First-principles data

At the PBEsol+SOC level, HfZrTi3MoN6 (Cm) (remark: doubtful: it includes the strain energy of another functional's geometry) shows an energy of mixing ΔE_mix (reference states: Hf2Ti3MoN6 and Zr2Ti3MoN6, both in space group Cm) of -0.473 meV atom⁻¹.